Ge1 O4 Zr1 (R-3m) (on the lattice of HfZrO4) was studied in DFT (PBEsol), where its mean electron effective mass equals 0.40 m_e.

Within PET-OMAD-S (machine-learned potential), cubic perovskite BaZrO3 (-1.6% biaxial strain in the (110) plane) is found to have an energy relative to the unstrained cell of 7.285 meV/atom and a mean in-plane stress, positive in tension of -5.119 GPa.

Within DFT (r2SCAN), Ag1 Ni1 (R-3m) (remark: doubtful: it includes the strain energy of another functional's geometry) is found to have an energy relative to the Cmmm structure of -41.40 meV/atom.

Within DFT (PBE), HfWO5 (Pm) (+3% biaxial strain in the (100) plane, other dimensions held) is found to have a mean distance to the nearest neighbour of 1.931 Å, a shortest distance from W to its first shell of neighbours of 1.814 Å and a longest distance from W to its first shell of neighbours of 2.098 Å.